Calculated properties

crystal; symmetry; case; theory; remark; result
gas-phase dissociative ionization e⁻ + WO2(OMe) → WO2 + OCH3⁺ (rearranged) + 2 e⁻; -; -; CCSD(T)//ωB97X-D3(BJ); not checked against measurements; thermodynamic energy threshold E_thr at 0 K 11.99 eV
atomic H adsorbed on Ir(111) precovered with 7.8 CH3 per nm²; -; 1.03 nm² cell; optB88-vdW//rev-vdW-DF2; the same calculation in rev-vdW-DF2 missed its lab check on clean surfaces; "E_form (ref. H₂(g)) -0.24 eV; ΔE_ads relative to the clean surface (positive = weaker adsorption) 0.23 eV"
perovskite SrTiO₃ with 1 Sr replaced by Zn in a supercell of 4 formula units; -; stress-free, space group Pm, pseudocubic axes a ≤ b ≤ c; DFT-PBEsol; not checked against measurements; "cell length a 3.808 Å; lattice parameter b 3.841 Å; lattice constant c 3.994 Å; formula-unit volume 58.38 Å^3; mean interoctahedral B–X–B bond angle 156.6 deg; maximum lattice angle deviation from 90° 1.9 deg"
aqueous acid attack by H₃O⁺ on cluster-modeled Al₂O₃ (Al(OH)F(H₂O)-OAl(OH)₂(H₂O)) with hydrolytic Al-O bond rupture; -; reactants plus 3 explicit H2O, etchant conc. 1 M, hydrolysis route; PBE0-D3(BJ)/SMD//B3LYP-D4; "this method missed its lab check; the metal has fewer neighbors than in many solids, so may react far more easily than its film; the metal may hold too few waters; ωB97M-V's barriers on metals are below measured ones; forms with a further bridge, which can be much lower, were left out"; "Gibbs free energy barrier at 25 °C (largest rise from the reactants or any preceding minimum) 56.3 kJ mol⁻¹; log10 of the Eyring rate constant per bond (s⁻¹) at 25 °C and 1 M etchant 2.9"
Ta; Im-3m; F migration by the interstitial mechanism; RPBE + harmonic transition-state theory on rescaled r²SCAN geometries and vibrations; not checked against measurements; "common logarithm of the diffusion constant in m² s⁻¹ at 100 °C -12.6; common logarithm of the diffusion constant in m² s⁻¹ at 400 °C -10.2; common logarithm of the diffusion constant in m² s⁻¹ at 800 °C -9.1; Arrhenius activation energy E_a of diffusion at 400 °C 0.39 eV; log₁₀ of the diffusivity prefactor in m²/s at 400 °C -7.3"
hydrogen interstitial (H_i) in amorphous Ga-Zn oxide with Ga:Zn = 1:2; -; defect charge -1, H bridging two Zn at 1.60 and 1.76 Å, H to nearest O 2.60 Å; DFT-r2SCAN; "a learned potential made the glass; this method's wavenumbers just missed their lab check"; "harmonic ν_max of H 1616 cm-1; net charge on H by Bader partitioning -0.39 e"
amorphous Ta2O5 with 4.7 OH per nm²; -; "reaction Ru(tmm)(CO)3 → Ru(tmm)(CO)2* + CO (Ru(tmm)(CO)3 = tricarbonyl(trimethylenemethane)ruthenium) at a full inhibitor layer of butanethiol (bound by BuSH + OH* → C4H9S* + H2O; 3.1 per nm²), 1.27 nm² cell, gas at 10 Pa"; transition-state theory on r²SCAN+rVV10; "not checked against measurements; from a constrained structure, not a true saddle; one patch of a glass that a learned potential made; the slab has a lower form; with estimated vibrations"; "Arrhenius activation energy for reaction from the adsorbed state (250 °C) 1.74 eV; log10 of the prefactor of the reaction from the adsorbed state in s⁻¹ at 250 °C 12.8; log10 of the forward rate constant from the adsorbed state (s⁻¹) at 250 °C -3.9; lg(k_rev/s⁻¹), T = 250 °C 12.0; log10 of the probability of reaction per gas-surface collision at 250 °C -15.9"
bare TiN(100); -; "C atom (in C8H10O2Ru; bonded to 2 H, C and Ru; one of 2 alike) of the adsorbed product of the step Ru(dmbd)(CO)3 → Ru(dmbd)(CO)2* + CO* (dmbd = 2,3-dimethylbutadiene), coverage 0.86 per nm²"; r²SCAN on r²SCAN+rVV10 geometries; "the product may have lower forms; the hole is probably overscreened in this small cell; a charge-transfer final state, so the main line may lie higher"; "final-state partial charge on C from Bader analysis, including the charge of the core hole -1.23 e; adsorbate Bader electron gain in the core-hole state (overstates charge transfer) 0.68"
initially bare bixbyite In2O3(111), after replacing 0.6 O per nm² by S; -; reaction O(surface) + 1/2 S2(g) → S(surface) + 1/2 O2(g), A = 1.78 nm² per surface cell; HSE06//r²SCAN+rVV10; not checked against measurements; average ΔE of reaction over the coverage range from zero to the present coverage 0.19 eV
polar o-phase (Pca21) HfO₂ (001) film with 12 layers of metal ions and vacuum on both sides; -; spontaneous polarization along c, positive termination gains 1 F⁻ and negative termination has 1 O swapped for F, both per 26 Å²; r²SCAN+rVV10; not checked against measurements; "cation-plane spacing d(1–2), numbered inwards from the face at the positive end of the polarisation 2.381 Å; cation-plane spacing d(2–3), numbered inwards from the face at the positive end of the polarisation 2.500 Å; cation-plane spacing d(3–4), numbered inwards from the face at the positive end of the polarisation 2.506 Å; cation-plane spacing d(4–5), numbered inwards from the face at the positive end of the polarisation 2.514 Å; cation-plane spacing d(5–6), numbered inwards from the face at the positive end of the polarisation 2.515 Å; cation-plane spacing d(6–7), numbered inwards from the face at the positive end of the polarisation 2.516 Å"
LaScO₃ with the perovskite structure; -; (110)-oriented film under +2% biaxial strain, Pnma phase, pseudocubic axes with a ≤ b, single domain, constant strain, T = 0 K; DFT (LDA); not checked against measurements; "effective out-of-plane k value over ±1 MV/cm 31.5; P(1 MV/cm) − P(0) along the film normal 2.70 μC/cm2; stored energy density at an out-of-plane field of 1 MV/cm 1.35 J/cm³"
hexagonal gallium nitride; -; vacancy–B complex (V_Ga–B_Ga), charge -1, spin 1, about C1 symmetry, nucleus: Ga with 4 N at 1.92 to 1.95 Å, 3.98 Å from the atom with the most spin; DD-PBE0 on HSE06 geometries; the sign means little, as η is near 1; C_Q(⁶⁹Ga) -9.75 MHz